Computed values

Compound  Space group  System  Functional  Remark  Principal ⁴⁷Ti hyperfine value (smallest in size) [MHz]  Principal ⁴⁷Ti hyperfine value (middle in size) [MHz]  Principal ⁴⁷Ti hyperfine value (largest in size) [MHz]  Core-polarization part of the isotropic ⁴⁷Ti hyperfine coupling [MHz]
rutile TiO2  P4_2/mnm  Tc_{Ti} center, charge 0, spin 3/2, about D2h symmetry, nucleus: Ti with 6 O at 1.92 to 1.99 Å, 3.57 Å from the atom with the most spin, mean of 4 alike  HSE06 hybrid DFT  hardly checked against measurements for such a metal  -0.60  -0.73  -1.25  0.29